Relaxed structures from a DFT study of Au on W's site at the 1/2⟨111⟩ 71° mixed dislocation in W (Im-3m)

They can include metastable forms and reference structures, such as a clean host or a free molecule. Learned potentials proposed many of the starting structures, and made any amorphous part.

The defect in the dipole's cell (AuW608), relaxed in PBEsol with the first 420 atoms held:
609
Lattice="37.532 0 -0.4553 1.2473 31.2353 0.4388 0 0 8.1959" pbc="T T T"
W 36.922 8.81 -0.157
W 33.022 10.916 -0.154
W 36.726 13.341 -0.213
W 33.29 2.059 -0.055
W 29.279 4.149 -0.1
W 21.42 4.219 -0.142
W 37.208 4.397 -0.07
W 25.363 6.362 -0.116
W 33.159 6.452 -0.11
W 17.566 6.561 -0.118
W 29.231 8.595 -0.12
W 21.526 8.669 -0.101
W 25.385 10.83 -0.106
W 17.797 11.057 -0.054
W 29.192 13.066 -0.135
W 21.614 13.177 -0.065
W 37.399 0.061 0.01
W 13.908 8.953 -0.039
W 6.756 9.249 0.12
W 10.371 11.446 0.058
W 6.653 13.708 0.131
W 2.994 11.273 0.212
W 3.523 6.744 0.343
W 3.838 2.419 0.469
W 7.911 0.322 0.568
W 7.907 4.784 0.565
W 15.943 0.062 0.672
W 11.978 2.424 0.666
W 35.546 11.012 0.735
W 35.432 15.554 0.689
W 24.043 4.155 0.781
W 31.907 4.207 0.823
W 16.131 4.413 0.751
W 27.957 6.356 0.797
W 20.171 6.474 0.792
W 35.771 6.537 0.798
W 12.288 6.76 0.789
W 24.091 8.611 0.802
W 31.803 8.641 0.783
W 16.423 8.842 0.838
W 27.934 10.818 0.79
W 20.313 10.959 0.836
W 24.13 13.098 0.822
W 31.718 13.124 0.751
W 35.968 2.169 0.872
W 12.826 11.303 0.92
W 16.62 13.393 0.892
W 16.709 17.959 0.935
W 9.076 9.259 1.008
W 9.16 13.718 0.997
W 12.926 15.843 0.955
W 9.161 18.182 1.005
W 5.337 20.39 1.029
W 12.977 20.359 0.983
W 1.452 22.523 1.033
W 9.16 22.655 1.008
W 13.052 24.835 1.013
W 5.264 24.85 1.003
W 1.271 26.945 0.972
W 9.16 27.111 1.008
W 5.193 29.272 0.968
W 13.122 29.267 1.047
W 5.451 11.428 1.072
W 1.678 13.475 1.123
W 5.385 15.907 1.051
W 1.591 18.018 1.079
W 1.912 8.925 1.174
W 2.36 4.516 1.311
W 6.277 6.861 1.318
W 2.561 0.18 1.399
W 6.558 2.53 1.437
W 37.383 29.07 1.386
W 10.575 0.283 1.526
W 37.806 20.226 1.523
W 37.581 24.701 1.46
W 14.682 2.297 1.61
W 10.719 4.663 1.593
W 34.229 13.221 1.635
W 37.92 15.684 1.569
W 26.66 4.128 1.707
W 18.784 4.309 1.671
W 34.549 4.293 1.742
W 22.768 6.404 1.702
W 30.556 6.389 1.712
W 14.949 6.658 1.708
W 26.66 8.584 1.707
W 18.968 8.748 1.732
W 34.368 8.715 1.682
W 30.483 10.849 1.685
W 22.843 10.88 1.731
W 26.659 13.057 1.709
W 11.452 9.096 1.848
W 15.3 11.17 1.795
W 19.111 13.28 1.779
W 15.421 15.735 1.838
W 7.911 11.514 1.931
W 11.654 13.638 1.864
W 7.902 15.95 1.929
W 11.69 18.141 1.892
W 15.507 20.279 1.878
W 7.886 20.421 1.924
W 4.017 22.598 1.932
W 11.729 22.629 1.912
W 7.863 24.883 1.917
W 3.912 27.032 1.891
W 11.777 27.084 1.933
W 7.839 29.327 1.903
W 4.376 9.074 2.019
W 4.16 13.613 1.998
W 4.102 18.114 1.963
W 15.78 29.173 1.978
W 0.517 11.131 2.072
W 0.861 6.637 2.158
W 35.952 31.177 2.249
W 5.245 0.282 2.342
W 1.129 2.289 2.257
W 5.096 4.655 2.27
W 9.261 2.533 2.429
W 13.256 0.18 2.469
W 17.369 2.176 2.541
W 9.531 6.867 2.54
W 36.726 13.341 2.519
W 32.94 15.429 2.542
W 36.627 17.897 2.471
W 29.279 4.149 2.632
W 21.42 4.219 2.59
W 13.451 4.529 2.555
W 25.363 6.362 2.616
W 33.159 6.452 2.622
W 17.566 6.561 2.614
W 29.231 8.595 2.612
W 21.526 8.669 2.631
W 36.922 8.81 2.575
W 25.385 10.83 2.626
W 33.022 10.916 2.578
W 29.192 13.066 2.597
W 37.399 0.061 2.742
W 33.29 2.059 2.677
W 37.208 4.397 2.662
W 13.908 8.953 2.693
W 17.797 11.057 2.678
W 21.614 13.177 2.667
W 14.137 13.515 2.74
W 17.91 15.619 2.723
W 10.371 11.446 2.79
W 10.42 15.925 2.807
W 14.206 18.062 2.78
W 6.628 18.173 2.849
W 10.435 20.409 2.82
W 6.588 22.644 2.835
W 14.294 22.57 2.815
W 2.66 24.786 2.824
W 10.456 24.877 2.831
W 6.541 27.09 2.815
W 2.529 29.18 2.769
W 10.478 29.326 2.844
W 6.756 9.249 2.852
W 2.994 11.273 2.944
W 6.653 13.708 2.863
W 2.88 15.809 2.904
W 2.798 20.323 2.869
W 14.401 27.02 2.856
W 3.523 6.744 3.075
W 3.838 2.419 3.201
W 7.911 0.322 3.3
W 7.907 4.784 3.297
W 15.943 0.062 3.404
W 11.978 2.424 3.398
W 35.432 15.554 3.421
W 24.043 4.155 3.513
W 16.131 4.413 3.483
W 27.957 6.356 3.529
W 20.171 6.474 3.524
W 35.771 6.537 3.53
W 12.288 6.76 3.521
W 24.091 8.611 3.534
W 31.803 8.641 3.515
W 27.934 10.818 3.522
W 35.546 11.012 3.467
W 31.718 13.124 3.483
W 35.968 2.169 3.604
W 31.907 4.207 3.555
W 16.423 8.842 3.57
W 20.313 10.959 3.568
W 24.13 13.098 3.554
W 16.62 13.393 3.624
W 9.076 9.259 3.741
W 12.826 11.303 3.652
W 9.16 13.718 3.729
W 12.926 15.843 3.687
W 16.709 17.959 3.667
W 9.161 18.182 3.737
W 12.977 20.359 3.715
W 9.16 22.655 3.74
W 13.052 24.835 3.745
W 5.264 24.85 3.735
W 1.271 26.945 3.704
W 9.16 27.111 3.74
W 5.193 29.272 3.7
W 5.451 11.428 3.804
W 5.385 15.907 3.783
W 1.591 18.018 3.811
W 5.337 20.39 3.761
W 1.452 22.523 3.765
W 13.122 29.267 3.779
W 1.912 8.925 3.906
W 1.678 13.475 3.855
W 2.36 4.516 4.043
W 6.277 6.861 4.05
W 2.561 0.18 4.131
W 37.383 29.07 4.118
W 6.558 2.53 4.169
W 37.581 24.701 4.192
W 10.576 0.283 4.258
W 14.682 2.297 4.342
W 10.719 4.663 4.325
W 37.92 15.684 4.301
W 37.806 20.226 4.255
W 26.66 4.128 4.439
W 18.784 4.309 4.403
W 22.768 6.404 4.434
W 30.556 6.389 4.444
W 14.949 6.658 4.44
W 26.66 8.584 4.439
W 34.368 8.715 4.414
W 30.483 10.849 4.417
W 26.659 13.057 4.441
W 34.229 13.221 4.367
W 34.549 4.293 4.474
W 18.968 8.748 4.464
W 22.843 10.88 4.463
W 15.3 11.17 4.526
W 19.111 13.28 4.511
W 11.452 9.096 4.58
W 11.655 13.638 4.596
W 15.421 15.735 4.57
W 11.69 18.141 4.624
W 15.507 20.279 4.61
W 11.729 22.629 4.644
W 7.863 24.883 4.649
W 3.912 27.032 4.623
W 7.839 29.327 4.635
W 7.911 11.514 4.663
W 4.16 13.613 4.73
W 7.902 15.95 4.661
W 4.102 18.114 4.695
W 7.886 20.421 4.656
W 4.017 22.598 4.664
W 11.777 27.084 4.665
W 15.78 29.173 4.71
W 4.376 9.074 4.751
W 0.517 11.131 4.804
W 0.861 6.637 4.89
W 1.129 2.289 4.989
W 5.096 4.655 5.002
W 35.952 31.177 4.981
W 5.245 0.282 5.074
W 13.256 0.18 5.201
W 9.261 2.533 5.161
W 36.627 17.897 5.203
W 17.369 2.176 5.273
W 21.42 4.219 5.322
W 13.451 4.529 5.287
W 25.363 6.362 5.348
W 17.566 6.561 5.346
W 9.53 6.866 5.272
W 29.231 8.595 5.344
W 36.922 8.81 5.307
W 33.022 10.916 5.31
W 29.192 13.066 5.329
W 36.726 13.341 5.251
W 32.94 15.429 5.274
W 33.29 2.059 5.409
W 29.279 4.149 5.364
W 37.207 4.397 5.394
W 33.159 6.452 5.354
W 21.526 8.669 5.363
W 13.908 8.953 5.425
W 25.385 10.83 5.358
W 17.797 11.057 5.41
W 21.614 13.177 5.399
W 37.399 0.061 5.474
W 10.371 11.446 5.522
W 14.137 13.515 5.472
W 17.91 15.619 5.455
W 10.42 15.925 5.539
W 14.206 18.062 5.511
W 14.294 22.57 5.547
W 6.541 27.09 5.547
W 2.529 29.18 5.501
W 6.756 9.249 5.584
W 6.653 13.708 5.595
W 2.88 15.809 5.636
W 6.628 18.173 5.581
W 2.798 20.323 5.601
W 10.435 20.409 5.552
W 6.588 22.644 5.567
W 2.66 24.786 5.556
W 10.456 24.877 5.563
W 14.401 27.02 5.588
W 10.478 29.326 5.576
W 2.994 11.273 5.676
W 3.523 6.744 5.807
W 3.838 2.419 5.933
W 7.911 0.322 6.032
W 7.907 4.784 6.029
W 15.943 0.062 6.136
W 11.978 2.424 6.13
W 24.043 4.155 6.245
W 16.131 4.413 6.215
W 31.803 8.641 6.246
W 35.546 11.012 6.199
W 31.718 13.124 6.215
W 35.432 15.554 6.153
W 35.968 2.169 6.336
W 31.907 4.207 6.287
W 27.957 6.356 6.261
W 20.171 6.474 6.256
W 35.771 6.537 6.262
W 12.288 6.76 6.253
W 24.091 8.611 6.266
W 16.423 8.842 6.302
W 27.934 10.818 6.254
W 20.313 10.959 6.3
W 24.13 13.098 6.286
W 12.826 11.303 6.384
W 16.62 13.393 6.356
W 12.926 15.843 6.419
W 16.709 17.959 6.399
W 12.977 20.359 6.447
W 1.271 26.945 6.436
W 5.193 29.272 6.432
W 9.076 9.26 6.472
W 5.451 11.428 6.536
W 9.16 13.718 6.46
W 5.385 15.907 6.515
W 1.591 18.018 6.543
W 9.161 18.182 6.469
W 5.337 20.39 6.493
W 1.452 22.523 6.497
W 9.16 22.655 6.472
W 13.052 24.835 6.477
W 5.264 24.85 6.467
W 9.16 27.111 6.472
W 13.122 29.267 6.511
W 1.912 8.925 6.638
W 1.678 13.475 6.587
W 2.36 4.516 6.775
W 6.277 6.861 6.782
W 2.561 0.18 6.863
W 6.558 2.53 6.901
W 37.581 24.701 6.924
W 37.383 29.07 6.85
W 10.575 0.283 6.99
W 37.92 15.684 7.033
W 37.806 20.226 6.987
W 14.682 2.297 7.074
W 18.784 4.309 7.135
W 10.719 4.663 7.057
W 34.368 8.715 7.146
W 30.483 10.849 7.149
W 34.229 13.221 7.099
W 26.66 4.128 7.171
W 34.549 4.293 7.206
W 22.768 6.404 7.166
W 30.556 6.389 7.176
W 14.949 6.658 7.172
W 26.66 8.584 7.171
W 18.968 8.748 7.196
W 22.843 10.88 7.195
W 26.659 13.057 7.173
W 19.111 13.28 7.243
W 11.452 9.096 7.312
W 15.3 11.17 7.259
W 11.654 13.638 7.328
W 15.421 15.735 7.302
W 15.507 20.279 7.342
W 7.911 11.514 7.395
W 7.902 15.95 7.393
W 4.102 18.114 7.427
W 11.69 18.141 7.356
W 7.886 20.421 7.388
W 4.017 22.598 7.396
W 11.729 22.629 7.376
W 7.863 24.883 7.381
W 3.912 27.032 7.355
W 11.777 27.084 7.397
W 15.78 29.173 7.442
W 7.839 29.327 7.367
W 4.376 9.074 7.483
W 0.517 11.131 7.536
W 4.16 13.613 7.462
W 0.861 6.637 7.622
W 1.129 2.289 7.721
W 5.096 4.655 7.734
W 35.952 31.177 7.713
W 5.245 0.282 7.806
W 13.256 0.18 7.933
W 9.261 2.532 7.893
W 36.627 17.897 7.935
W 17.369 2.176 8.005
W 13.451 4.529 8.019
W 9.531 6.866 8.004
W 32.94 15.429 8.006
W 14.137 13.515 8.204
W 17.91 15.619 8.187
W 14.206 18.062 8.244
W 2.529 29.18 8.234
W 10.42 15.925 8.271
W 6.628 18.173 8.313
W 2.798 20.323 8.333
W 10.435 20.409 8.284
W 6.588 22.644 8.299
W 14.294 22.57 8.279
W 2.66 24.786 8.288
W 10.456 24.877 8.295
W 14.401 27.02 8.32
W 6.541 27.09 8.279
W 10.478 29.326 8.308
W 2.88 15.809 8.368
W 25.341 1.91 -0.128
W 22.377 26.695 0.164
W 22.572 31.049 0.248
Au 26.977 24.333 0.279
W 26.568 28.689 0.289
W 30.76 26.598 0.449
W 30.581 30.966 0.373
W 34.698 28.954 0.458
W 35.301 20.107 0.64
W 34.97 24.602 0.556
W 20.044 2.061 0.736
W 31.657 17.632 0.714
W 31.433 22.168 0.682
W 27.979 1.912 0.812
W 27.919 15.291 0.784
W 24.163 17.595 0.847
W 27.896 19.738 0.783
W 20.399 15.5 0.875
W 20.512 20.062 0.919
W 24.34 22.141 0.861
W 16.848 22.491 0.982
W 20.857 24.575 1.013
W 17.037 26.932 1.044
W 25.125 26.509 1.128
W 21.147 28.934 1.106
W 25.25 30.942 1.19
W 29.283 28.719 1.286
W 33.264 31.064 1.316
W 29.671 24.366 1.436
W 33.475 26.73 1.405
W 33.907 22.313 1.534
W 34.14 17.765 1.59
W 30.359 19.823 1.638
W 22.701 1.966 1.667
W 30.628 1.97 1.747
W 30.435 15.334 1.662
W 26.659 17.523 1.713
W 26.716 21.985 1.711
W 22.894 15.393 1.757
W 19.198 17.842 1.821
W 22.988 19.936 1.791
W 19.386 22.392 1.876
W 23.491 24.46 1.931
W 15.649 24.766 1.923
W 19.689 26.825 1.966
W 23.858 28.791 2.049
W 19.882 31.175 2.043
W 27.912 30.911 2.148
W 27.946 26.45 2.158
W 31.994 28.831 2.249
W 36.15 26.843 2.33
W 36.43 22.427 2.415
W 32.335 24.497 2.376
W 32.82 19.97 2.498
W 25.342 1.909 2.603
W 25.401 15.313 2.638
W 29.164 17.536 2.58
W 29.048 22.002 2.594
W 21.679 17.717 2.703
W 25.439 19.784 2.653
W 18.018 20.18 2.768
W 21.888 22.274 2.758
W 18.249 24.679 2.833
W 26.197 24.358 2.929
W 22.37 26.698 2.898
W 18.455 29.062 2.907
W 26.573 28.687 3.019
W 22.573 31.047 2.979
W 30.581 30.965 3.105
W 30.751 26.598 3.185
W 34.698 28.954 3.189
W 34.968 24.601 3.289
W 31.657 17.632 3.446
W 35.301 20.107 3.372
W 31.437 22.174 3.416
W 27.979 1.913 3.542
W 20.044 2.061 3.468
W 27.919 15.291 3.516
W 27.899 19.733 3.511
W 20.399 15.501 3.607
W 24.161 17.595 3.577
W 20.51 20.061 3.649
W 24.342 22.134 3.592
W 16.848 22.491 3.714
W 20.862 24.576 3.744
W 17.037 26.932 3.777
W 21.145 28.938 3.838
W 25.098 26.556 3.869
W 25.247 30.947 3.92
W 29.27 28.706 4.007
W 33.265 31.065 4.048
W 29.603 24.379 4.15
W 33.476 26.73 4.138
W 34.14 17.765 4.322
W 33.908 22.313 4.268
W 22.701 1.966 4.399
W 30.435 15.335 4.395
W 26.66 17.521 4.446
W 30.36 19.823 4.371
W 26.716 21.967 4.43
W 30.628 1.971 4.479
W 22.893 15.392 4.489
W 22.981 19.921 4.521
W 19.197 17.842 4.553
W 19.382 22.395 4.608
W 23.511 24.466 4.674
W 15.649 24.766 4.656
W 19.69 26.823 4.699
W 23.856 28.793 4.788
W 19.882 31.173 4.775
W 27.923 26.44 4.878
W 27.913 30.913 4.88
W 31.997 28.835 4.978
W 36.431 22.427 5.147
W 32.317 24.498 5.107
W 36.15 26.843 5.062
W 32.821 19.97 5.23
W 25.342 1.909 5.335
W 29.164 17.538 5.312
W 29.045 22.01 5.326
W 25.4 15.313 5.37
W 21.679 17.715 5.436
W 25.436 19.785 5.383
W 18.018 20.18 5.5
W 21.888 22.271 5.482
W 26.26 24.32 5.649
W 18.249 24.678 5.566
W 22.373 26.703 5.63
W 18.455 29.062 5.639
W 26.562 28.703 5.744
W 22.572 31.049 5.711
W 30.584 30.969 5.833
W 30.762 26.602 5.909
W 34.698 28.955 5.921
W 34.968 24.602 6.02
W 35.301 20.107 6.104
W 31.434 22.176 6.149
W 20.043 2.062 6.201
W 27.919 15.291 6.248
W 31.657 17.632 6.178
W 27.898 19.736 6.248
W 27.98 1.915 6.275
W 20.398 15.501 6.339
W 24.163 17.594 6.311
W 24.321 22.114 6.321
W 20.509 20.059 6.382
W 16.847 22.491 6.446
W 20.872 24.577 6.478
W 17.036 26.932 6.508
W 25.126 26.53 6.616
W 21.146 28.936 6.571
W 29.291 28.736 6.734
W 25.248 30.946 6.654
W 33.266 31.066 6.78
W 29.604 24.401 6.862
W 33.476 26.728 6.869
W 33.907 22.314 6.999
W 22.701 1.966 7.132
W 30.435 15.336 7.126
W 34.14 17.765 7.054
W 30.359 19.824 7.102
W 30.627 1.97 7.212
W 22.893 15.391 7.221
W 26.658 17.525 7.18
W 26.674 21.986 7.155
W 19.198 17.841 7.285
W 22.979 19.917 7.254
W 19.388 22.393 7.341
W 23.512 24.455 7.392
W 15.648 24.766 7.388
W 19.693 26.824 7.43
W 23.857 28.795 7.518
W 19.882 31.174 7.508
W 28.011 26.578 7.571
W 27.911 30.918 7.613
W 31.997 28.833 7.711
W 32.324 24.497 7.836
W 36.15 26.843 7.794
W 36.431 22.427 7.879
W 29.164 17.538 8.044
W 32.82 19.97 7.962
W 25.401 15.313 8.101
W 25.439 19.795 8.114
W 29.033 22.013 8.051
W 21.68 17.716 8.17
W 18.019 20.18 8.232
W 21.892 22.271 8.217
W 18.251 24.678 8.295
W 18.455 29.062 8.371
